PET-OMat-S (machine-learned potential) run on AlCo7Si8 [P1], close pair finished: pair interaction energy E_int (negative values indicate attraction) = 0.285 eV
PBEsol run on monoclinic YMg₇C₈N₁₆ [P2/m], widely separated impurity pair (remark: doubtful: the cell's symmetry or starting geometry may have kept it from a lower structure) finished: pair interaction energy E_int (negative values indicate attraction) = -0.038 eV